Computed values

When BaPb2V6O18 (No. 5) (strained +3% in shear between [001] and [010]) is calculated with PET-OMAD-S+D3(BJ) (machine-learned potential), the lowest optical phonon at the zone centre (negative if imaginary) is 39.05 cm⁻¹.

When CuCrO2 (Cmcm) (at 3 GPa) is calculated with DFT-LDA, the magnetic moment is 0.00 μB/atom.

When TiSiC2 (No. 156) is calculated with GGA-PBEsol, the bulk modulus is 180 GPa.

We ran HSE on Nb2Ni4Al3Ge3 (No. 139) (pressurized to 5 GPa) and found that its density of states within about 0.4 eV of the Fermi level is 0.211 states/eV per atom.